DFT results

Crystal & Functional & Interfacial energy [J/m²] \\
\hline
Ni3Si on Si(001), with segregated Pt & DFT-r2SCAN & 0.40 \\